Simulation summary

Within hybrid DFT (HSE06), Zn<sub>4</sub>CdS<sub>2</sub>Se<sub>3</sub> (space group Imm2, no. 44) is found to have an E<sub>form</sub> of -0.87 eV atom⁻¹.
Within CAM-B3LYP, ordered GaP<sub>0.2</sub>Sb<sub>0.8</sub> (space group I-4, no. 82) (at 3 gigapascals) is found to have a calculated minimum direct band gap of 3.607 eV.
Ag2In2GaSn3 (space group C222) (+1% biaxial strain in the (100) plane) was studied in DFT (r2SCAN), where its mass per unit volume equals 7.699 g/cm3.
Within PET-OMat-S (machine-learned potential), AuV<sub>2</sub> (space group I4/mmm, no. 139) is found to have an average volume per atom of 14.9 Å³/atom.